| compound | case | theory | remark | result |
|---|---|---|---|---|
| hydroxylated α-cristobalite SiO₂(101) (single silanols, 4.9 OH/nm²) | band of the O-H stretch of hydrogen-bonded OH bonded to Si (one mode per cell) at the reacting site after the step Hf-O-H* + Zr(NMe2)4 → Hf-O-Zr(NMe2)3* + HNMe2 (earlier: HfCl4 binds at O-H and loses Cl as HCl, then H2O replaces the grafted group's Cl with OH, releasing HCl (three times)), supercell cross-section 1.6 nm² | r2SCAN+rVV10 | the product may have lower forms | d_avg of the bonds involved in the stretching mode 1.062 angstrom; Cartesian force constant of the bonded pair projected onto the bond axis 16.1 eV/Å²; H···N hydrogen-bond length 1.56 angstrom |
| bare buckled-dimer Ge(100)-p(2×2) surface | band of the N-C stretch of CH3 bonded to N (mixed with the rock of CH3 bonded to N; N-C stretch of CH2 bonded to C and N; the 2nd highest in wavenumber of 3 such; one mode per cell) at the reacting site after the step Hf(NEtMe)4 → Hf(NEtMe)3* + NEtMe*, supercell cross-section 1.3 nm² | PBEsol | another conformer than in r2SCAN+rVV10; the product may have lower forms | d_avg of the bonds involved in the stretching mode 1.448 angstrom |
| amorphous InGaZnO4 with 6.9 OH per nm² | band of the Hf-Cl stretch of Cl bonded to Hf (one mode per cell) at the reacting site after the step O-H* + O-HfCl3* → (O)2HfCl2* + HCl (earlier: HfCl4 binds at O-H and loses Cl as HCl), 1.2 nm² cell | PBEsol | one small patch, and a learned potential made the glass; the product may have lower forms | d_avg of the bonds involved in the stretching mode 2.369 angstrom |
| (0001)-oriented α-Al₂O₃ with a hydroxylated surface (15.3 bridging OH sites/nm²) | band of the C-C stretch of CH bonded to two C (mixed with the Si-C stretch of C bonded to two C and Si; bend of CH bonded to two C; the 3rd highest in wavenumber of 3 such; one mode per cell) at the reacting site after the step O-H* + SiPh(OMe)3 → O-SiPh(OMe)2* + MeOH, supercell cross-section 1.4 nm² | r2SCAN+rVV10 | the product may have lower forms | d_avg of the bonds involved in the stretching mode 1.399 angstrom; Cartesian force constant of the bonded pair projected onto the bond axis 30.6 eV/Å²; portion of the band attributable to the stated motion 35 % |
| hydroxylated monoclinic HfO2(-111), with 2.3 terminal OH and 2.3 bridging OH per nm² | band of the C-C stretch of CH bonded to two C and Hf (mixed with the bend of CH bonded to two C and Hf; the higher in wavenumber of 2 such; 4 modes per cell) at the reacting site after the step O-H* + HfCp2Cl2 → O-Hf(C5H5)2Cl* + HCl, 1.3 nm² cell | rev-vdW-DF2 | the product may have lower forms | d_avg of the bonds involved in the stretching mode 1.421 angstrom |
| H-terminated Si(100)-(2×1) (one H per dimer atom) | band of the C-C stretch of CH3 bonded to C (mixed with the N-C stretch of CH2 bonded to C and N; Si-N stretch of N bonded to two C and Si; the lower in wavenumber of 2 such; one mode per cell) at the reacting site after the step Si-H* + Hf(NEtMe)4 → Si-NEtMe* + HfH(NEtMe)3, supercell cross-section 1.2 nm² | rev-vdW-DF2 | the product may have lower forms | d_avg of the bonds involved in the stretching mode 1.526 angstrom |
| bare Mo(110) surface | band of the Mo-B stretch of B bonded to two Cl and three Mo (mixed with the B-Cl stretch of Cl bonded to B and two Mo; one mode per cell) at the reacting site after the step BCl3 → BCl2* + Cl*, supercell cross-section 1.1 nm² | r2SCAN+rVV10 | the product may have lower forms | d_avg of the bonds involved in the stretching mode 2.414 angstrom; Cartesian force constant of the bonded pair projected onto the bond axis 2.7 eV/Å²; portion of the band attributable to the stated motion 47 % |
| bare Ru(0001) surface | band of the C-H stretch of CH2 bonded to three Ru (the higher in wavenumber of 2 such; one mode per cell) at the reacting site after the step Me* → CH2* + H* (earlier: Me is adsorbed alone), supercell cross-section 1.0 nm² | rev-vdW-DF2 | the product may have lower forms | d_avg of the bonds involved in the stretching mode 1.105 angstrom |
| (0001)-oriented β-Si₃N₄ with 6.0 NH₂ and 6.0 NH surface species per nm² | band of the antisymmetric Si-N stretch of NH2 bonded to two Si (one mode per cell) at the reacting site before the step N-MoF5* + N2H4 → N-MoF4(NHNH2)* + HF (earlier: MoF6 binds at N-H and loses F as HF; one surface proton had also moved), supercell cross-section 1.5 nm² | PBEsol | - | d_avg of the bonds involved in the stretching mode 1.821 angstrom |
| bare Cu(111) surface | band of the symmetric Mo-Cl stretch of Cl bonded to Cu and Mo (one mode per cell) at the reacting site after the step MoOCl4 → MoOCl3* + Cl*, supercell cross-section 0.9 nm² | PBEsol | the product may have lower forms | d_avg of the bonds involved in the stretching mode 2.402 angstrom |
| bare Al(111) surface | band of the symmetric N-C stretch of CH3 bonded to N (4 modes per cell) at the reacting site after the step Hf(NMe2)4 → Hf(NMe2)3* + NMe2*, supercell cross-section 1.1 nm² | rev-vdW-DF2 | the product may have lower forms | d_avg of the bonds involved in the stretching mode 1.462 angstrom |